Computed values

Compound  Symmetry  Case  measured  Functional  Heat of formation [eV/atom]
MgScSbO5  P21/c  -  -  r²SCAN+rVV10  -2.7
monoclinic Sr$_2$Ca$_2$MnFeNb$_2$O$_{11}$F  No. 9  -  -  r2SCAN  -2.9
YNbPd2Se5  P-1  -  -  r²SCAN+rVV10  -1.0
rhombohedral YCu$_3$AlTc$_3$O$_{12}$  No. 148  -  -  r²SCAN+U  -2.0
FeGa2Ru3O12  Cmm2  -  -  HSE06  -1.2
WNF  P3  -  -  r2SCAN  -1.3
Sc3Sn4B  C2  -  -  r2SCAN  -0.5
trigonal Ta$_2$O$_5$  No. 165  -  Ta2O5 (phase not stated): formation enthalpy -3.029 eV/atom (298 K)  r²SCAN+rVV10  -3.0
trigonal ordered Zr$_{0.25}$Ti$_{0.75}$Mn$_2$  No. 156  -  -  PBEsol  -0.2
monoclinic Ru$_2$P$_2$S  No. 4  -  -  r²SCAN+rVV10  -0.7
monoclinic Zr$_2$W$_3$B$_3$  No. 12  without spin polarization  -  r2SCAN  -0.5
cubic Fr$_2$AgInBr$_6$  No. 225  -  -  HSEsol  -1.3